First-principles data

| Compound | Space group | System | Theory | Cell volume per atom [Å³/atom] |
|---|---|---|---|---|
| Li$_2$MgSn | F$\bar{4}$3m, No. 216 | - | DFT (PBEsol) | 19.1 |
| Fe$_4$CoGa$_5$ | P4/mmm, No. 123 | (001)-plane biaxial strain: -2% | SevenNet-l3i5 (machine-learned potential) | 12.2 |
| ZrTi$_5$Ga$_2$O$_2$ | Amm2, No. 38 | - | r²SCAN+D3(BJ)-ATM | 13.9 |
| Y$_3$CuAg$_2$Ga$_3$ | P$\bar{6}$2m, No. 189 | - | DFT (r2SCAN) | 20.2 |
| Zr$_4$In$_2$AlGa | Cmmm, No. 65 | (001)-plane biaxial strain: +2% | hybrid DFT (HSE06) | 21.0 |
| MnNiAl$_2$ | P4/mmm, No. 123 | - | DFT (r2SCAN) | 12.7 |
| CaAg$_6$Ge$_2$ | P4/mmm, No. 123 | (001)-plane biaxial strain: -1% | HSE12s | 19.4 |
| Ca$_2$Hg$_6$S$_5$Se$_3$ | P3m1, No. 156 | - | DFT (PBEsol) | 27.9 |